aqueous-phase [Ni(NH3)4(H2O)2]3+, S = 1/2 state in an octahedral environment
functional: B3LYP-D4/C-PCM with 12 explicit outer waters
mean length of the Ni–ammine bonds: 1.952 Å
average Ni–O distance to the coordinated water molecules: 2.189 Å
number of solute–outer water hydrogen bonds with the solute as donor: 12
number of H-bonds accepted by the solute from the outer waters: 2